r2SCAN gives Al<sub>9</sub>CaMg<sub>2</sub> (space group R-3m) a reflectance at 450 nm of 78 %, a reflectance at 550 nm of 79 %, a reflectance at 633 nm of 78 % and a reflectance at 650 nm of 78 %.
r2SCAN predicts that AuS<sub>2</sub>SeSn<sub>4</sub> (space group P2/m) has a reflectance at 450 nm of 60 %, a reflectance at 550 nm of 57 %, a reflectance at 633 nm of 59 % and a reflectance at 650 nm of 60 %.